Compound, Space group, Theory, Result
C24H16Cu4N30, P-1, r2SCAN+rVV10, 3d-projected electron count per Cu site in the occupied bands 9.3; occupied Cu 3d band centre relative to the VBM -2.66 eV; 2p-projected electron count per C site in the occupied bands 2.5; occupied C 2p band centre relative to the VBM -5.97 eV; 2p-projected electron count per N site in the occupied bands 3.2; occupied N 2p band centre relative to the VBM -5.23 eV
CoMnFeS4, P4_122, r2SCAN meta-GGA, 3p-projected electron count per S site in the occupied bands 4.8; occupied S 3p band centre relative to E_F -3.87 eV
Pr2BiN, P4/nmm, r2SCAN+rVV10, 2p-projected electron count per N site in the occupied bands 4.0; occupied N 2p band centre relative to E_F -2.67 eV
Ti2Fe2Ru2GaAl, P-4m2, r2SCAN meta-GGA, 4s-projected electron count per Ga site in the occupied bands 1.2; occupied Ga 4s band centre relative to E_F -7.53 eV; 4p-projected electron count per Ga site in the occupied bands 2.6; occupied Ga 4p band centre relative to E_F -3.50 eV; 3p-projected electron count per Al site in the occupied bands 2.4; occupied Al 3p band centre relative to E_F -3.39 eV
AgCrO4, C2/m, r2SCAN+rVV10, 4d-projected electron count per Ag site in the occupied bands 9.3; occupied Ag 4d band centre relative to the VBM -2.81 eV; 3d-projected electron count per Cr site in the occupied bands 3.9; occupied Cr 3d band centre relative to the VBM -4.28 eV; 2p-projected electron count per O site in the occupied bands 4.7; occupied O 2p band centre relative to the VBM -3.10 eV
C16H13BrO2, P2_1, r2SCAN+rVV10, 2p-projected electron count per C site in the occupied bands 2.8; occupied C 2p band centre relative to the VBM -4.88 eV; 1s-projected electron count per H site in the occupied bands 0.7; occupied H 1s band centre relative to the VBM -5.83 eV; 2p-projected electron count per O site in the occupied bands 4.5; occupied O 2p band centre relative to the VBM -4.65 eV
K2PtS2, Immm, r2SCAN meta-GGA, 3p-projected electron count per K site in the occupied bands 6.0; occupied K 3p band centre relative to the VBM -14.15 eV; 5d-projected electron count per Pt site in the occupied bands 8.7; occupied Pt 5d band centre relative to the VBM -2.68 eV; 3p-projected electron count per S site in the occupied bands 4.9; occupied S 3p band centre relative to the VBM -2.93 eV
C30H36B2O4, P-1, r2SCAN+rVV10, 2p-projected electron count per O site in the occupied bands 4.6; occupied O 2p band centre relative to the VBM -5.29 eV
Nb2MoSn, P4_2/mmc, r2SCAN meta-GGA, 4d-projected electron count per Nb site in the occupied bands 4.3; occupied Nb 4d band centre relative to E_F -1.91 eV; 4d-projected electron count per Mo site in the occupied bands 5.3; occupied Mo 4d band centre relative to E_F -1.96 eV; 5s-projected electron count per Sn site in the occupied bands 1.2; occupied Sn 5s band centre relative to E_F -8.43 eV
Ta10Ga6N, P-31m, r2SCAN meta-GGA, 2p-projected electron count per N site in the occupied bands 4.0; occupied N 2p band centre relative to E_F -6.10 eV
CsAc(TeO3)2, C2/c, r2SCAN meta-GGA, 5p-projected electron count per Cs site in the occupied bands 6.0; occupied Cs 5p band centre relative to the VBM -6.51 eV; 6d-projected electron count per Ac site in the occupied bands 1.0; occupied Ac 6d band centre relative to the VBM -2.75 eV; 5f-projected electron count per Ac site in the occupied bands 0.4; occupied Ac 5f band centre relative to the VBM -2.27 eV
Zr3Ag2, I4/mmm, r2SCAN meta-GGA, 4d-projected electron count per Zr site in the occupied bands 3.1; occupied Zr 4d band centre relative to E_F -1.39 eV; 4d-projected electron count per Ag site in the occupied bands 9.7; occupied Ag 4d band centre relative to E_F -5.36 eV
CdInVF6, C2, r2SCAN+U, 4d-projected electron count per Cd site in the occupied bands 10; occupied Cd 4d band centre relative to the VBM -7.74 eV; 5s-projected electron count per In site in the occupied bands 1.9; occupied In 5s band centre relative to the VBM -1.44 eV; 5p-projected electron count per In site in the occupied bands 0.3; occupied In 5p band centre relative to the VBM -4.95 eV
Cu3SbSe4, Pmn2_1, r2SCAN meta-GGA, 3d-projected electron count per Cu site in the occupied bands 9.7; occupied Cu 3d band centre relative to E_F -2.33 eV; 5s-projected electron count per Sb site in the occupied bands 1.6; occupied Sb 5s band centre relative to E_F -10.58 eV; 5p-projected electron count per Sb site in the occupied bands 2.6; 4p-projected electron count per Se site in the occupied bands 4.7
bcc Nd, Im-3m, r2SCAN meta-GGA, 5d-projected electron count per Nd site in the occupied bands 2.2; occupied Nd 5d band centre relative to E_F -0.96 eV
Ba3ScNb2O9, P-3m1, r2SCAN meta-GGA, 5p-projected electron count per Ba site in the occupied bands 5.9; occupied Ba 5p band centre relative to E_F -13.75 eV; 3d-projected electron count per Sc site in the occupied bands 1.3; occupied Sc 3d band centre relative to E_F -5.44 eV; 4d-projected electron count per Nb site in the occupied bands 2.7; occupied Nb 4d band centre relative to E_F -6.12 eV
BaSr2Zn9, R-3m, r2SCAN meta-GGA, 5p-projected electron count per Ba site in the occupied bands 6.0; occupied Ba 5p band centre relative to E_F -13.64 eV; 3d-projected electron count per Zn site in the occupied bands 10; occupied Zn 3d band centre relative to E_F -7.34 eV
TiNi4Rh, F-43m, r2SCAN meta-GGA, 3d-projected electron count per Ti site in the occupied bands 2.8; occupied Ti 3d band centre relative to E_F -2.21 eV; 3d-projected electron count per Ni site in the occupied bands 8.8; occupied Ni 3d band centre relative to E_F -2.17 eV; 4d-projected electron count per Rh site in the occupied bands 8.4; occupied Rh 4d band centre relative to E_F -2.56 eV
Mg2Rh5Si2As, P4/mbm, r2SCAN meta-GGA, 4p-projected electron count per As site in the occupied bands 3.6; occupied As 4p band centre relative to E_F -4.60 eV
RaGd2Si3O10, P2_1/m, r2SCAN meta-GGA, 2p-projected electron count per O site in the occupied bands 5.1; occupied O 2p band centre relative to the VBM -2.28 eV
Sr2MnSn2O8, C2/m, r2SCAN+U, 2p-projected electron count per O site in the occupied bands 5.1; occupied O 2p band centre relative to the VBM -1.87 eV
MnPd2Au2, C2/m, r2SCAN meta-GGA, 3d-projected electron count per Mn site in the occupied bands 5.4; occupied Mn 3d band centre relative to E_F -3.33 eV; 4d-projected electron count per Pd site in the occupied bands 9.5; occupied Pd 4d band centre relative to E_F -2.49 eV; 5d-projected electron count per Au site in the occupied bands 9.7; occupied Au 5d band centre relative to E_F -4.52 eV
CaRh4Ga2Si, R-3m, r2SCAN meta-GGA, 4d-projected electron count per Rh site in the occupied bands 8.5; occupied Rh 4d band centre relative to E_F -2.61 eV; 4s-projected electron count per Ga site in the occupied bands 1.2; occupied Ga 4s band centre relative to E_F -7.09 eV; 4p-projected electron count per Ga site in the occupied bands 2.2; occupied Ga 4p band centre relative to E_F -3.38 eV
SrNbO3, Cmcm, r2SCAN meta-GGA, 4d-projected electron count per Nb site in the occupied bands 2.9; occupied Nb 4d band centre relative to E_F -5.39 eV; 2p-projected electron count per O site in the occupied bands 5.0; occupied O 2p band centre relative to E_F -5.36 eV